Computed values

Within r²SCAN, Pd2Mg (Pnma, orthorhombic) is found to have a resistivity at 300 K of a square wire 8 nm wide in r2SCAN, with any correction for spin-orbit coupling of 14.7 μΩ cm, a Drude lifetime of the electrons at 300 K in r2SCAN, with any correction for spin-orbit coupling of 46.0 fs, a phonon-limited resistivity at 77 K by Ziman's formula in r2SCAN, with any correction for spin-orbit coupling of 0.86 μΩ cm, a plasma energy in r2SCAN of 4.66 eV, a rise of the phonon-limited resistivity with temperature at 300 K in r2SCAN, with any correction for spin-orbit coupling of 0.357 % per K and a ratio of the highest to the lowest resistivity by direction in r2SCAN, with any correction for spin-orbit coupling of 1.79.
Within r²SCAN, a (111) slab of CdAsP (Pna21, orthorhombic) (remark: may be polar) is found to have a surface energy of 0.60 J/m2.
Within HSE, Y2CTe (R-3m, rhombohedral) is found to have a density of 5.94 g/cm³ and an energy above competing phases of 8 meV/atom.
In3BiS6 (P21/m, monoclinic) was studied in r2SCAN+rVV10, where its volume equals 23.1 Å³/atom.
Nb3SeS3 (P63/m) was studied in r2SCAN+rVV10, from the Fermi surface, where its mean plasma frequency equals 1.62 eV.
Within r²SCAN, B2 nitinol is found to have a formation energy of -0.33 eV/atom. When it is measured, the formation enthalpy is -15.9 kcal/mol, or -0.345 eV/atom (CsCl type, 298 K).
Within r2SCAN+rVV10, In2S (indium(I) sulfide) (R-3m, rhombohedral) is found to have a net magnetic moment of 0.00 μB/atom.
A (130) slab of AlHf3O (Cmcm, orthorhombic) was studied in r²SCAN, where its work function equals 3.95 eV.
Within r2SCAN+rVV10, Tl3CdSr4 (I4/mmm, tetragonal) is found to have a largest atomic moment of 0.17 μB, a magnetisation of 0.00 T, a size of the spin polarisation at Fermi level of 0.00 % and a lead of parallel spins over the best other order of -6 meV per magnetic atom.
Within r2SCAN+U, orthorhombic gallium ferrite (remark: without scattering by spins) is found to have a lattice thermal conductivity along a at 300 K by the Boltzmann equation in r2SCAN+U of 6.21 W/(m K), a lattice thermal conductivity along b at 300 K by the Boltzmann equation in r2SCAN+U of 4.82 W/(m K), a lattice thermal conductivity along c at 300 K by the Boltzmann equation in r2SCAN+U of 4.70 W/(m K), a lattice thermal conductivity in its best direction at 300 K by the Boltzmann equation in r2SCAN+U of 6.21 W/(m K) and a mean lattice thermal conductivity with one isotope of each element at 300 K by the Boltzmann equation in r2SCAN+U of 5.29 W/(m K).
Within r²SCAN, Mn3Ga2Al (Cmmm) is found to have a volume of 14.1 Å³/atom.
Within Boltzmann equation in PET-MAD, on a structure that the potential relaxed and DFT didn't, Bi4O7 (P-1, triclinic) (temperature: 300) is found to have a share of the lattice thermal conductivity that is tunnelling between modes at 300 K by the Boltzmann equation in a learned potential of 45.11 %, a share of the heat-carrying phonons' scattering that is by four-phonon collisions at 300 K by the Boltzmann equation in a learned potential of 18.7 %, a free path beyond which half of the heat is carried at 300 K by the Boltzmann equation in a learned potential of 4.0 nm, a lattice thermal conductivity along a at 300 K by the Boltzmann equation in a learned potential of 0.95 W/(m K), a lattice thermal conductivity along b at 300 K by the Boltzmann equation in a learned potential of 0.88 W/(m K) and a lattice thermal conductivity along c at 300 K by the Boltzmann equation in a learned potential of 1.33 W/(m K).
CaMg3GeN4 (I41/a) was studied in HSE, where its volume equals 12.7 Å³/atom.
Within r2SCAN+rVV10, HgGeS (Pmmn, orthorhombic) is found to have a volume of 23.8 Å³/atom.
Within HSE, HfNF (P21/c, monoclinic) is found to have a lattice thermal conductivity along a at 300 K by the Boltzmann equation in HSE06 of 2.43 W/(m K), a lattice thermal conductivity along b at 300 K by the Boltzmann equation in HSE06 of 5.08 W/(m K), a lattice thermal conductivity along c at 300 K by the Boltzmann equation in HSE06 of 6.27 W/(m K), a free path beyond which half of the heat is carried at 300 K by the Boltzmann equation in HSE06 of 3.5 nm, a mean lattice thermal conductivity with one isotope of each element at 300 K by the Boltzmann equation in HSE06 of 4.63 W/(m K) and a share of the heat-carrying phonons' scattering that is by four-phonon collisions at 300 K by the Boltzmann equation in HSE06 of 12.6 %.
BaAg2O2 (I41/amd) was studied in harmonic phonons in HSE06 (as a correction to r2SCAN's), where its highest phonon at Γ without the LO shift by HSE06 equals 517 cm⁻¹, its most imaginary phonon (negative, or 0 if there is none) by HSE06 equals -65 cm⁻¹, its lowest optical phonon at Γ (negative if imaginary) by HSE06 equals -30 cm⁻¹, its lowest frequency by HSE06 among the waves that double the primitive cell (negative if imaginary) equals -64.9 cm⁻¹ and its top of the phonon spectrum by HSE06 equals 567 cm⁻¹.
PtAc2Se (R-3m, rhombohedral) was studied in the bands' velocities (r2SCAN, with PBEsol's spin-orbit correction), where its plasma energy in r2SCAN equals 1.75 eV.
AuCu3-type YSn3 (Pm-3m) was studied in Ziman's formula (on r2SCAN's electron-phonon coupling, with PBEsol's spin-orbit correction), where its rise of the phonon-limited resistivity with temperature at 300 K in r2SCAN, with any correction for spin-orbit coupling equals 0.340 % per K.
Within linear response in r2SCAN, Ti5HfC5 (C2/m, monoclinic) is found to have an electron-phonon coupling λ of 0.30.
MgSO3 (magnesium sulfite) (Pnma, orthorhombic) was studied in r²SCAN, where its lattice thermal conductivity in its best direction at 300 K by the Boltzmann equation in r2SCAN equals 8.31 W/(m K).
Within r2SCAN+rVV10, MnMgF6 (R-3, rhombohedral) (remark: the magnetic order is undecided) is found to have a net magnetic moment of 0.38 μB/atom.
Within r2SCAN+rVV10, MgCrO4 (magnesium chromate) (Cmcm, orthorhombic) is found to have a formation energy of -2.33 eV/atom. Experiment gives MgCrO4 (phase not stated) a formation enthalpy of -318.3 kcal/mol.
Within r²SCAN, SnAgLa3S7 (P63, hexagonal) (temperature: 900, carriers: electrons, doping: 19) is found to have a mobility of electrons at 900 K by AMSET along the second-best axis of 1 cm²/(V s), a share of polar phonons in the pure crystal's scattering of electrons at 900 K of 91 %, a rate at which polar phonons scatter electrons in the pure crystal at 900 K of 654.0 per ps, a mobility with 10¹⁹ electrons per cm³ at 900 K by AMSET of 1 cm²/(V s), a conductivity with 10¹⁹ electrons per cm³ at 900 K by AMSET of 2 S/cm and a peak power factor with electrons at 900 K by AMSET along the best axis of 7.3 μW/(cm K²).
Within anisotropic Eliashberg theory in r2SCAN, Cu4Ca3Si4 (Immm, orthorhombic) is found to have a superconducting temperature by anisotropic Eliashberg theory in r2SCAN of 0.1 K.